compound & theory & remark & result \\
\hline
non-crystalline (In2O3)0.266(SiO2)0.38(MgO)0.177(ZnO)0.177 & r2SCAN+rVV10 & a learned potential made the glass & κ_min (Cahill-Pohl, 300 K) 0.98 W/mK; high-temperature minimum thermal conductivity (Cahill model) 1.1 W/mK; speed of sound (longitudinal) 5.27 km s⁻¹; v_T 2.75 km s⁻¹ \\
non-crystalline (ZrO2)0.449(HfO2)0.278(SiO2)0.203(La2O3)0.07 & DFT (r2SCAN) & a learned potential made the glass & static relative permittivity 17.178 \\
non-crystalline (SiO2)0.768(Al2O3)0.13(CaO)0.102 & r2SCAN with HSE06's shift & a learned potential made the glass & theoretical Tauc gap 6.864 eV; index of refraction at 633 nm 1.540 \\
non-crystalline Ge15As29Te10S46 (at.%) & r2SCAN with HSE06's shift & a learned potential made the glass; this method failed a lab check: Tauc gap, between like materials & theoretical Tauc gap 1.506 eV \\